DFT results

With PET-OMAD-S (machine-learned potential), we obtain for Au2AgZn (space group Cmmm) an arithmetic mean of the Voigt and Reuss shear moduli of 27.26 GPa, a VRH-averaged elastic modulus E of 76.51 GPa, a Poisson's ratio (Voigt–Reuss–Hill average) of 0.403, an aggregate compressional wave velocity V$_P$ of 3.392 km/s, a polycrystalline shear wave velocity of 1.365 km/s and a Debye temperature from elastic constants of 182.3 K.
Calculations on CuHg2AlTeS3 (space group P1) with MACE-MPA-0 (machine-learned potential) yield a cell volume per atom of 24.9 Å³/atom.
With PET-MAD-S 1.6 (machine-learned potential), we obtain for tetragonal B$_2$PAs (space group I-42d) (uniaxial strain ε = -4.5% along [110]) a cell volume per atom of 12.2 Å³/atom.
With GLLB-SC, we obtain for Ba2C3 (space group Pnnm) a directional harmonic mean hole mass ⟨1/m$_h$*⟩⁻¹ of 1.089 m0.